Calculated properties

Task: estimate the r2SCAN result for W3Ta4Ti4 in C2/m.
Answer: volume 16.9 Å³ per atom

Task: estimate the r2SCAN result for a Na4RbI5(0 1 0) slab in C2/m (4.6 Å slab).
Answer: ionization energy 5.89 eV